rMS-RPBEl run on CdCaRb2F6 in Fm-3m, no. 225, indium-on-cadmium substitution, 1 out of 4 (remark: doubtful: it includes the strain energy of another functional's geometry) finished: substitution energy = 0.83 eV